Compound	Case	Method	Remark	Average C–N bond length (3 bonds) for the second of the defect's two C atoms (84-site supercell, single k-point) [Å]	Mean C–N distance (one C of the defect pair to 3 N neighbours, 84-site cell, 1 k-point) [Å]
β-N$_4$Si$_3$	complex of a carbon atom occupying a silicon lattice site and a carbon atom occupying a silicon lattice site, defect charge -2, Cs point symmetry	RPBE at r2SCAN's lattice	further local modes may be missing	1.474	1.475